Calculations on FeGe (Pnma) with r2SCAN yield a colour CIELAB (L*) of 77, a colour CIELAB (a*) of 1, a colour CIELAB (b*) of 3 and a colour CIELAB (C*) of 3.
With r2SCAN, we obtain for LaPd2Si2 (I4/mmm) a colour CIELAB (L*) of 73, a colour CIELAB (a*) of 4, a colour CIELAB (b*) of 7 and a colour CIELAB (C*) of 8.
With r²SCAN+rVV10, we obtain for BiRhS2 (P3m1) a colour CIELAB (L*) of 75, a colour CIELAB (a*) of 1, a colour CIELAB (b*) of 1 and a colour CIELAB (C*) of 1.
Calculations on Hf3VIr12 (P4/mmm) with r2SCAN yield a colour CIELAB (L*) of 82, a colour CIELAB (a*) of -1, a colour CIELAB (b*) of 3 and a colour CIELAB (C*) of 3.
With r2SCAN, we obtain for AgCaIn4 (Cmcm) a colour CIELAB (L*) of 88, a colour CIELAB (a*) of 0.00, a colour CIELAB (b*) of 2 and a colour CIELAB (C*) of 2.
With r2SCAN, we obtain for Pd6Au2Sb (C2/m) a colour CIELAB (L*) of 84, a colour CIELAB (a*) of 0.00, a colour CIELAB (b*) of 7 and a colour CIELAB (C*) of 7.
Calculations on MgAgAl4 (C2/m) with r2SCAN yield a colour CIELAB (L*) of 91, a colour CIELAB (a*) of 0.00, a colour CIELAB (b*) of -4 and a colour CIELAB (C*) of 4.
Calculations on CaCo4Y (F-43m) with r2SCAN yield a colour CIELAB (L*) of 82, a colour CIELAB (a*) of 1, a colour CIELAB (b*) of 6 and a colour CIELAB (C*) of 6.
With r2SCAN, we obtain for Mo2TaZr (Imm2) a colour CIELAB (L*) of 81, a colour CIELAB (a*) of 1, a colour CIELAB (b*) of 3 and a colour CIELAB (C*) of 3.
Calculations on PtRhSi2Y (I-4m2) with r2SCAN yield a colour CIELAB (L*) of 78, a colour CIELAB (a*) of -4, a colour CIELAB (b*) of 11 and a colour CIELAB (C*) of 12.
Calculations on Mo3Ta2V2 (C2/m) with r2SCAN yield a colour CIELAB (L*) of 81, a colour CIELAB (a*) of 0.00, a colour CIELAB (b*) of 0.00 and a colour CIELAB (C*) of 0.00.
With r²SCAN+rVV10, we obtain for SrPdPtBi2 (P21/m) a colour CIELAB (L*) of 74, a colour CIELAB (a*) of 2, a colour CIELAB (b*) of 9 and a colour CIELAB (C*) of 9.